Compound  Space group  Method  Electron-phonon resistivity at 300 K [μΩ-cm]  measured
LiSn  P4/mmm  GGA-PBEsol  7.8  LiSn (P2/m): resistivity = 30.1 μΩ cm (323 K, electrical conductivity)
ThCoIn5 intermetallic  P4/mmm, no. 123  GGA-PBEsol  17.4  -
Li3Ga2 intermetallic  R-3m, no. 166  r²SCAN  12.4  -
HfGa2-type Al2Ti  -  r²SCAN  16.8  -
lanthanum nickel telluride La2Ni2Te  P-6m2, no. 187  GGA-PBEsol  112.4  -
strontium platinum arsenide SrPtAs  P6_3/mmc, no. 194  r²SCAN  48.3  -
Re2Pt  P63/mmc  GGA-PBEsol  11.7  -
beta-AgLi  Pm-3m, no. 221  GGA-PBEsol  7.2  -
nickel zinc gallium germanide Ni3ZnGaGe  P-6m2, no. 187  GGA-PBEsol  7.6  -
beryllium zinc phosphide Be2Zn2P3  R-3m, no. 166  r²SCAN  29.3  -
Mg2Be2As3  R-3m  r²SCAN  63.2  -
ScHfOs2 intermetallic  Fm-3m, no. 225  r²SCAN  5.7  -
yttrium magnesium hydride Y2MgH2  I4/mmm, no. 139  r²SCAN  25.2  -
ScHfBeAl3  R-3m  GGA-PBEsol  43.7  -
thorium silver antimonide Th2AgSb3  P-4m2, no. 115  GGA-PBEsol  65.1  -
Na2LiPd3 intermetallic  R-3m, no. 166  GGA-PBEsol  5.8  -
Sn4Sb3  C2/m  r²SCAN  22.2  -
indium tantalum selenide In2TaSe2  R3m, no. 160  GGA-PBEsol  39.2  -
LaIrSi2  Cmcm  r²SCAN  32.1  -
Hf2WTc2Os intermetallic  P4/mmm, no. 123  GGA-PBEsol  5.9  -
strontium tin phosphide SrSnP  P4/nmm, no. 129  GGA-PBEsol  35.3  -
Pd5InAs  P4/mmm  r²SCAN  12.9  -
SbTeY  P4/nmm, no. 129  GGA-PBEsol  25.6  -
B2 LiPd  -  GGA-PBEsol  3.4  -
AsSTh2  P6_3/mmc, no. 194  r²SCAN  28.6  -
protactinium cobalt ruthenium silicide PaCoRuSi2  I-4m2, no. 119  GGA-PBEsol  37.4  -
hafnium nitride Hf4N3  R-3m, no. 166  GGA-PBEsol  38.9  -
hafnium nitride Hf3N  R-3c, no. 167  GGA-PBEsol  58.4  -
ZrNiBe4 intermetallic  P-6m2, no. 187  r²SCAN  22.6  -
lithium palladium hydride Li4PdH4  I4/mmm, no. 139  r²SCAN  20.1  -
ThTl3 intermetallic  Pm-3m, no. 221  r²SCAN  12.5  -
LuMgIn2  P4/mmm  r²SCAN  8.8  -